Simulation summary

Ag1 Au3 (Pmm2), pressurized to 1.5 GPa by PBEsol -> minimum optical phonon frequency ω_min at the Γ point (imaginary modes negative) 48.74 cm^-1
In1 N3 Sc2 (Immm), pressurized to 5 GPa by r²SCAN -> a 3.213 angstrom, length of lattice vector b 4.531 angstrom, c 9.567 angstrom, density ρ 5.883 g cm⁻³, average nearest-neighbour interatomic distance 2.227 angstrom, minimum first-shell coordination distance d_min of Sc 2.208 angstrom
seleninyl fluoride (Pca21) by HSE06+D3(BJ) -> calculated lowest direct band-gap energy E_dir 5.686 eV
inverse perovskite Ti3InN, +2% (001) biaxial strain, out-of-plane dimension fixed by r²SCAN -> average nearest-neighbour interatomic distance 2.286 angstrom, minimum first-shell coordination distance d_min of N 2.091 angstrom, largest N–ligand distance in the first coordination shell 2.132 angstrom
O3 Si1 Sn1 (R-3) by r2SCAN-L -> mean atomic volume 14.1 Å³ per atom
Mo1 Nb1 Zr1 (P3m1) by HSE06 -> mean atomic volume 18.4 Å³ per atom
C1 Ge1 Si8 Sn2 (Cm) by B3LYP -> mean atomic volume 21.2 Å³ per atom
Ti6HfAl (P-6m2) by PBEsol (remark: without LO-TO splitting) -> maximum zone-center phonon frequency (no LO-TO splitting) 285 cm^-1
HfPtGe (Pnma) by PBEsol -> relative total energy (F-43m phase taken as zero) 20.79 meV/atom
Ba3 S1 Se2 (Immm) by PET-OMat-S (machine-learned potential) -> Hill shear modulus 21.78 GPa, aggregate Young's modulus Y (VRH) 54.61 GPa, Poisson's ratio from the Hill-averaged bulk and shear moduli 0.254, polycrystalline P-wave velocity 3.783 km/s, shear sound speed (polycrystalline) 2.173 km/s, Debye temperature from elastic constants 217.4 K
Al1 Sb1 Se3 (R3m) by r2SCAN+D3(BJ) -> orientationally averaged effective hole mass (harmonic average) 0.452 m₀
AlBN2 (P3m1), at 6 GPa by PBEsol+D3 -> mean atomic volume 8.0 Å³ per atom
Ta3W (Pm-3n) by EAM (force field) -> mean atomic volume 18.4 Å³ per atom
Al1 Si2 Zr6 (P-62m) by r²SCAN -> formation energy from the elements -0.59 eV per atom
As2 Mn1 Rh1 Sr1 (F222) by r²SCAN -> mean atomic volume 20.3 Å³ per atom
ordered Na0.5Li1.5Te (P-4m2) by HSE06 -> calculated lowest direct band-gap energy E_dir 3.340 eV, orientationally averaged effective hole mass (harmonic average) 0.538 m₀
sodium diselenide (C2/m), lattice parameters set to NaS values by r²SCAN -> calculated lowest direct band-gap energy E_dir 1.080 eV
N6 Nb5 Ta1 (P-6) by PBEsol -> compression modulus 310 GPa
ordered Hf0.5Ti0.5Ru (Fm-3m), -1.2% (001) biaxial strain by mBEEF -> mean atomic volume 15.1 Å³ per atom
Cd1 Se1 Te2 Zn2 (P2), +2.4% strain applied along the [010] axis by Stillinger-Weber (force field) (remark: doubtful: it relaxed to a cell whose proportions differ from the given one's by over 8%; without LO-TO splitting) -> maximum zone-center phonon frequency (no LO-TO splitting) 266 cm^-1
Al2 Fe7 (P-3m1) by r2SCAN+rVV10 -> mean atomic volume 11.9 Å³ per atom
Ac1 Rb2 S2 Te2 Y1 (P2/m) by PET-MAD-S 1.6 (machine-learned potential) -> compression modulus 31 GPa
YPt2Sn (Fm-3m) by r²SCAN -> DOS within ~0.2 eV of EF 0.466 states/eV per atom, average Fermi velocity 7.728 10⁵ m/s, Drude plasma energy ħω_p averaged over directions 6.255 eV, mean ρ0 × λ over crystal directions 10.39 10⁻¹⁶ Ω m²
Pb3 S2 Se1 (C2/c) by PET-OMat-S (machine-learned potential) -> compression modulus 49 GPa